DFT results

LaFe2Ga (P63/mmc), no spin
functional: optB88-vdW
density of states within about 0.4 eV of the Fermi level: 1.272 states/eV per atom

Sr2HfBiO6 (P21/c)
functional: r2SCAN meta-GGA
density of states within about 0.4 eV of the Fermi level: 0.213 states/eV per atom

C10H6As4O4 (Fmmm), +2.4% biaxial strain in the (001) plane
functional: r²SCAN+D3(BJ)
density of states within about 0.4 eV of the Fermi level: 0.050 states/eV per atom

Ti5Co2 (C2/c), at 15 GPa
functional: GGA-PBEsol
remark: doubtful: the average over energy may be far from the value at the Fermi level itself, and can even change the other way
density of states within about 0.4 eV of the Fermi level: 1.075 states/eV per atom

Pt16BiP (C2/m)
functional: HSE06 hybrid DFT
density of states within about 0.4 eV of the Fermi level: 0.642 states/eV per atom

AgTiTe2 (Cm)
functional: r2SCAN meta-GGA
density of states within about 0.4 eV of the Fermi level: 0.700 states/eV per atom

YMn2C2 (I4/mmm), spins alternating (100) planes
functional: GGA-PBEsol
density of states within about 0.4 eV of the Fermi level: 0.872 states/eV per atom
largest spin moment on one atom: 0.000 μB
energy relative to the ferromagnetic start: 12.27 meV per Mn atom

Sr3Ag2Zn2P4 (P-3m1), -1.2% biaxial strain in the (10-10) plane
functional: r2SCAN meta-GGA
density of states within about 0.4 eV of the Fermi level: 0.061 states/eV per atom
energy relative to the unstrained cell: 2.770 meV/atom
mean in-plane stress, positive in tension: -1.600 GPa

Nb4MoSi3C8 (P3m1), +0.8% biaxial strain in the (0001) plane
functional: r2SCAN meta-GGA
remark: doubtful: the average over energy may be far from the value at the Fermi level itself, and can even change the other way
density of states within about 0.4 eV of the Fermi level: 0.437 states/eV per atom

mu-Nb6Ni7
functional: HSE03
density of states within about 0.4 eV of the Fermi level: 0.869 states/eV per atom

Ba2SrRu3O9 (R-3m)
functional: r2SCAN meta-GGA
density of states within about 0.4 eV of the Fermi level: 0.586 states/eV per atom

Sr3In2O4Te2 (R-3m)
functional: OFR2
density of states within about 0.4 eV of the Fermi level: 0.258 states/eV per atom

NbVN2 (Fdd2)
functional: WC
density of states within about 0.4 eV of the Fermi level: 0.223 states/eV per atom

Y5ScPt3Pd3 (Imm2)
functional: GGA-PBEsol
density of states within about 0.4 eV of the Fermi level: 0.624 states/eV per atom
shear modulus (Hill average): 35.84 GPa
Young's modulus (Hill average): 97.34 GPa
Poisson's ratio (Hill average): 0.358
longitudinal speed of sound in a polycrystal: 4.106 km/s
transverse speed of sound in a polycrystal: 1.932 km/s

TaIr3O8 (R-3)
functional: HSE06 hybrid DFT
density of states within about 0.4 eV of the Fermi level: 0.294 states/eV per atom

Co3CuSe4S4 (C2/m)
functional: EV93
density of states within about 0.4 eV of the Fermi level: 0.601 states/eV per atom

FeAu2In (Pmmm), +3% uniaxial strain along [100]
functional: HSE06 hybrid DFT
density of states within about 0.4 eV of the Fermi level: 0.307 states/eV per atom
largest spin moment on one atom: 3.393 μB
energy relative to the unstrained cell: 1.377 meV/atom
uniaxial stress, positive in tension: 0.711 GPa

H2CoO2, two-dimensional crystal, spins up-up-down
functional: mBEEF
density of states within about 0.4 eV of the Fermi level: 0.562 states/eV per atom
spin polarisation near the Fermi level: -32.85 %
largest spin moment on one atom: 2.658 μB
energy relative to the parallel start: 4.394 meV per Co atom

Mn8Co10NiPd (I4/mmm), -1.2% biaxial strain in the (001) plane
functional: GGA-PBEsol
density of states within about 0.4 eV of the Fermi level: 1.133 states/eV per atom
spin polarisation near the Fermi level: 27.47 %
largest spin moment on one atom: 2.682 μB
energy relative to the unstrained cell: 2.509 meV/atom
mean in-plane stress, positive in tension: -2.946 GPa

Ba2La2CuAgO8 (Amm2)
functional: GGA-PBEsol
density of states within about 0.4 eV of the Fermi level: 0.248 states/eV per atom

Zr2Nb3CrN6 (P3m1), no spin
functional: GGA-PBEsol
density of states within about 0.4 eV of the Fermi level: 0.493 states/eV per atom

TaSn2PtS8 (P2/m), +1% biaxial strain in the (001) plane
functional: HSE06 hybrid DFT
remark: doubtful: the average over energy may be far from the value at the Fermi level itself, and can even change the other way
density of states within about 0.4 eV of the Fermi level: 0.173 states/eV per atom

SrScS2 (Imma), C2/m order
functional: HISS
density of states within about 0.4 eV of the Fermi level: 0.320 states/eV per atom

Ta4ReTe10 (Cm), -1% biaxial strain in the (001) plane
functional: HSE06 hybrid DFT
density of states within about 0.4 eV of the Fermi level: 0.346 states/eV per atom